HfZr₅NbN₇ in R3m, neutral nitrogen vacancy (VN) (site 3 of 7), vs. pure elements, 42 atoms/cell | DFT (PBEsol) | E_f 2.5 eV
Sr₈AuAs₅ in I4̄, neutral strontium vacancy (VSr) (site 1 of 2), vs. pure elements, 28 atoms/cell | MACE-MPA-0 (machine-learned potential) | E_f 3.0 eV
Nb₄NiAs in P4/mcc, neutral arsenic vacancy (VAs), vs. pure elements, 24 atoms/cell | OFR2 (remark: doubtful: it includes the strain energy of another functional's geometry) | E_f 2.0 eV
ordered Cd₂Ge₀.₅Si₀.₅O₄ in P2/m, neutral germanium self-interstitial (Geᵢ), vs. pure elements, 28 atoms/cell | MACE-MPA-0 (machine-learned potential) | E_f 3.9 eV
AgCd₂AlSe₄ in I4̄2m, neutral krypton interstitial defect (Krᵢ), vs. pure elements, 32 atoms/cell | hybrid DFT (HSE06) (remark: doubtful: it includes the strain energy of another functional's geometry) | E_f 3.2 eV
CrAu₂ in I4/mmm, neutral antisite gold on the chromium sublattice (AuCr), 24-atom cell, Au-rich growth conditions | OFR2 (remark: doubtful: it includes the strain energy of another functional's geometry) | E_f 0.2 eV
HfMoN in P3m1, neutral N vacancy, 27-atom cell, from the pure elements | hybrid DFT (HSE06) (remark: doubtful: it includes the strain energy of another functional's geometry) | E_f 2.6 eV
TiNbWRu in Pmmm, neutral W vacancy, 32-atom cell, from the pure elements | hybrid DFT (HSE06) (remark: doubtful: it includes the strain energy of another functional's geometry) | E_f 2.1 eV
TiPt₃Se₈ in P3̄m1, neutral fluorine interstitial defect (Fᵢ), vs. pure elements, 36 atoms/cell | PET-MAD-S 1.6 (machine-learned potential) (remark: doubtful: it includes the strain energy of another functional's geometry) | E_f -1.8 eV
CdSb₂ in I4₁22, neutral cadmium self-interstitial (Cdᵢ), 24-atom cell, Cd-rich growth conditions | r2SCAN+D3(BJ) | E_f 0.9 eV
Pd₁₂Sn₃Bi in P4/mmm, neutral palladium vacancy (VPd) (site 1 of 5), vs. pure elements, 32 atoms/cell | DFT (PBEsol) | E_f 1.5 eV
Ti₅Ru₄Pd in P4/mmm, neutral ruthenium vacancy (VRu) (site 1 of 2), vs. pure elements, 40 atoms/cell | DFT (PBEsol) | E_f 2.8 eV
Sr₂ZnO₃ in Immm, neutral oxygen vacancy (VO) (next to 2 Zn), vs. pure elements, 30 atoms/cell | DFT (PBEsol) | E_f 4.2 eV
Zn₃Se₂Te in C222, neutral selenium vacancy (VSe) (site 1 of 3), vs. pure elements, 24 atoms/cell | hybrid DFT (HSE06) (remark: doubtful: it includes the strain energy of another functional's geometry) | E_f 3.7 eV
IrRh₂CoO₈ in Cmmm, neutral oxygen vacancy (VO) (next to 1 Co and 2 Rh), vs. pure elements, 24 atoms/cell | DFT (PBEsol) | E_f 2.6 eV
Zr4GaSb in P4/mcc, neutral Ga vacancy, 24-atom cell, from the pure elements | PET-MAD-S 1.6 (machine-learned potential) | E_f 2.9 eV
CaMgP2Se6, neutral Se vacancy in a sheet, 30-atom cell, from the pure elements | DFT (PBEsol) | E_f 1.0 eV
Ba₂CN₂Br₂ in C2/m, neutral barium vacancy (VBa), vs. pure elements, 28 atoms/cell | hybrid DFT (HSE06) (remark: doubtful: it includes the strain energy of another functional's geometry) | E_f 8.2 eV
Ti₅Ge₂Si in Fmmm, neutral antisite silicon on the germanium sublattice (SiGe), vs. pure elements, 32 atoms/cell | DFT (r2SCAN) | E_f -0.3 eV
Y₃Ru₂Ni in P4/mmm, neutral ruthenium vacancy (VRu), vs. pure elements, 24 atoms/cell | r2SCAN+rVV10 | E_f 0.7 eV
ordered AlP₀.₅As₀.₅ in P1, neutral phosphorus vacancy (VP) (site 3 of 4), vs. pure elements, 32 atoms/cell | DFT (r2SCAN) | E_f 4.5 eV
Cu7GaAl4 in P-1, neutral Cu-on-Al antisite (next to 4 Al and 8 Cu), 24-atom cell, from the pure elements | OFR2 (remark: doubtful: it includes the strain energy of another functional's geometry) | E_f 0.1 eV
Hf4Zr3N7 in C2/m, neutral Hf vacancy (site 2 of 2), 42-atom cell, from the pure elements | hybrid DFT (HSE06) (remark: doubtful: it includes the strain energy of another functional's geometry) | E_f 2.6 eV
PtSeTe in P2₁/m, neutral platinum vacancy (VPt), vs. pure elements, 24 atoms/cell | PET-OMat-S (machine-learned potential) | E_f 2.3 eV
Hg₂NbF₆ in P3̄1m, neutral antisite niobium on the mercury sublattice (NbHg), vs. pure elements, 27 atoms/cell | DFT (r2SCAN) (remark: doubtful) | E_f 2.5 eV
PdAuIn4 in P4/mmm, neutral Au-on-Pd antisite, 24-atom cell, from the pure elements | PET-MAD-S 1.6 (machine-learned potential) | E_f 0.6 eV
Zr₂Cr₃Si in P6₃/mmc, neutral zirconium vacancy (VZr), vs. pure elements, 36 atoms/cell | hybrid DFT (HSE06) (remark: doubtful: it includes the strain energy of another functional's geometry) | E_f 3.7 eV
Zn₇S₆Se in Cm, neutral zinc vacancy (VZn) (site 3 of 7), vs. pure elements, 28 atoms/cell | DFT (PBEsol) | E_f 4.0 eV
Pt₂Cu₃Zn₃ in Pmmm, neutral zinc vacancy (VZn) (site 2 of 3), vs. pure elements, 32 atoms/cell | r2SCAN+SOC (remark: doubtful: it includes the strain energy of another functional's geometry) | E_f 1.1 eV
B₇P₄AsSb₂ in Cm, neutral antimony vacancy (VSb) (site 1 of 2), vs. pure elements, 28 atoms/cell | DFT (LDA) (remark: doubtful: it includes the strain energy of another functional's geometry) | E_f 4.2 eV
La₅Pd₂Au in I4/mcm, neutral lanthanum vacancy (VLa) (14-fold site), vs. pure elements, 32 atoms/cell | DFT (r2SCAN) | E_f 0.9 eV
ordered In₀.₂₅Ga₀.₇₅P₀.₇₅Sb₀.₂₅ in Pm, neutral antisite indium on the phosphorus sublattice (InP) (next to 4 Ga), vs. pure elements, 32 atoms/cell | r2SCAN+rVV10 (remark: doubtful: it includes the strain energy of another functional's geometry) | E_f 1.8 eV